With harmonic transition-state theory on optB88-vdW//rev-vdW-DF2, we obtain for the decomposition of AlH(CH3)2* to AlH(CH3)* + CH3* on amidinate-covered Al/Ni-terminated NiAl(110) at 1.2 iPr-amd/nm² (1.64 nm² cell, iPr-amd: N,N'-diisopropylacetamidinate) (remark: the same calculation in rev-vdW-DF2 missed its lab check on clean surfaces' barriers) a 200 °C forward rate constant, log10(k/s⁻¹) of 6.7, a 300 °C forward rate constant, log10(k/s⁻¹) of 7.6, a 400 °C forward rate constant, log10(k/s⁻¹) of 8.3, a lg(k_rev/s⁻¹) at 300 °C, site-normalised, unit coverages of 11.3 and a base-10 logarithm of the reaction probability per incident gas molecule at 300 °C, if not blocked by the layer of 0.0.

With PBE0-D3(BJ)/SMD//B3LYP-D4 with no outer waters, we obtain for the aqueous conversion of [La(C2H3O2)(OH)(H2O)7]⁺ (capped square antiprismatic, singlet, ligand bound by 1 carboxyl O) to [La(C2H3O2)(OH)(H2O)4]⁺ (pentagonal bipyramidal, singlet, ligand bound by 2 carboxyl O) (balanced by liquid water; ligand, in any protonation state: acetate) (remark: not checked against measurements) a change in standard Gibbs free energy at 25 °C of -15.2 kJ mol⁻¹.